LiTlO₂ (space group I4₁/amd, No. 141), cell parameters taken from LiScO₂
functional: r2SCAN meta-GGA
average nearest-neighbour interatomic distance: 2.097 Å
⟨d⟩ from the Tl site to its 6 NNs: 2.199 Å

RuO₂ (space group P4₂/mnm, No. 136), cell parameters taken from RhO₂
functional: DFT (PBEsol)
average nearest-neighbour interatomic distance: 1.931 Å
⟨d⟩ from the Ru site to its 6 NNs: 1.956 Å

WNbC₂ (space group Pmm2, No. 25), cell parameters taken from WVC₂
functional: DFT (PBEsol)
average nearest-neighbour interatomic distance: 2.127 Å
⟨d⟩ from the Nb site to its 6 NNs: 2.168 Å

SrFBr (space group P4/nmm), on the lattice of SrFCl
functional: DFT (PBEsol)
average nearest-neighbour interatomic distance: 2.664 Å
⟨d⟩ from the Br site to its 13 NNs: 3.261 Å

ZrC₂ (space group P6/mmm, No. 191), cell parameters taken from ZrB₂
functional: r2SCAN meta-GGA
average nearest-neighbour interatomic distance: 2.069 Å
⟨d⟩ from the C site to its 3 NNs: 1.829 Å

Ga2PAs (space group I-42d), on the lattice of In2PAs
functional: DFT (PBEsol)
average nearest-neighbour interatomic distance: 2.570 Å
⟨d⟩ from the Ga site to its 4 NNs: 2.591 Å

perovskite KMgH₃, -2.25% strain along the [111] axis, no transverse cell relaxation
functional: DFT (PBEsol)
average nearest-neighbour interatomic distance: 2.129 Å
d_min(Mg–first shell): 1.970 Å
distance from Mg to its farthest first-shell neighbor: 1.970 Å

diamond (C), +1.6% biaxial strain parallel to (001), zero out-of-plane strain
functional: DFT (PBEsol)
average nearest-neighbour interatomic distance: 1.557 Å
d_min(C–first shell): 1.557 Å
distance from C to its farthest first-shell neighbor: 1.557 Å

B1 ZrC, sheared by +2.25% between the [110] and [001] axes
functional: DFT (PBEsol)
average nearest-neighbour interatomic distance: 2.335 Å
d_min(Zr–first shell): 2.335 Å
distance from Zr to its farthest first-shell neighbor: 2.335 Å

rutile GeO₂, +4.5% biaxial strain parallel to (100), zero out-of-plane strain
functional: DFT (PBEsol)
average nearest-neighbour interatomic distance: 1.944 Å
d_min(O–first shell): 1.944 Å
distance from O to its farthest first-shell neighbor: 1.978 Å

SnSi₃ (space group P4̄m2, No. 115), cell parameters taken from GeSi₃
functional: r2SCAN meta-GGA
average nearest-neighbour interatomic distance: 2.339 Å
⟨d⟩ from the Sn site to its 4 NNs: 2.465 Å

LuCu₂Si₂ (space group I4/mmm, No. 139), cell parameters taken from CaCu₂Si₂
functional: DFT (PBEsol)
average nearest-neighbour interatomic distance: 2.498 Å
⟨d⟩ from the Lu site to its 16 NNs: 3.114 Å